| Crystal | Space group | System | Functional | Remark | Result |
|---|---|---|---|---|---|
| AlInP2 | #115 | Rh on the In site, with the pure elements as reservoirs | r²SCAN with HSE06 band edges | not checked against measurements | energy of defect formation with the Fermi level at the gap centre 1.68 eV; equilibrium charge state for a mid-gap Fermi level 0.00 e |
| AlGa7As8 | #216 | Ti on the Ga site, an ordered alloy, on the 24g site with 4 As neighbours at a mean 2.46 Å, with the pure elements as reservoirs | HSE06 | a hybrid suits this metal reservoir poorly; not checked against measurements | energy of defect formation with the Fermi level at the gap centre 0.33 eV; equilibrium charge state for a mid-gap Fermi level 0.00 e; defect formation energy at the valence band maximum (q = +1) 0.01 eV; defect formation energy at the valence band maximum (q = 0) 0.33 eV; defect formation energy at the valence band maximum (q = -1) 1.60 eV |
| ZrHfO4 | #4 | Se on the O site, an ordered alloy, on the 2a site with 2 Zr + 1 Hf + 1 O neighbours at a mean 2.21 Å, with the pure elements as reservoirs | HSE06 | not checked against measurements | energy of defect formation with the Fermi level at the gap centre 6.55 eV; equilibrium charge state for a mid-gap Fermi level 0.00 e; defect formation energy at the valence band maximum (q = +4) -0.40 eV; defect formation energy at the valence band maximum (q = +2) 2.32 eV; defect formation energy at the valence band maximum (q = 0) 6.55 eV |
| Al8SbAs7 | #216 | H interstitial defect, an ordered alloy, with the pure elements as reservoirs | rev-vdW-DF2 with HSE06 band edges | a lower state may be missing; not checked against measurements | energy of defect formation with the Fermi level at the gap centre 0.93 eV; equilibrium charge state for a mid-gap Fermi level -1 e |